{"formula": "In1 La12 Sn3", "sg": "P4/mmm, No. 123", "xc": "r2SCAN meta-GGA", "closest La–Sn contact distance [Å]": 3.56, "La–La nearest-neighbor distance [Å]": 3.57, "closest La–In contact distance [Å]": 3.58}
{"formula": "Mn1 Nb3 Ta4", "sg": "P4/mmm, No. 123", "xc": "r2SCAN meta-GGA", "unscreened Drude plasma energy [eV]": 6.75, "lowest of the three principal unscreened plasma energies [eV]": 4.58, "lowest-energy plasmon [eV]": 21.54, "−Re(ε)/Im(ε) at a wavelength of 633 nm": 0.23, "solar absorptance α_s (opaque) [%]": 34, "luminous transmittance of a 10 nm thick film [%]": 22}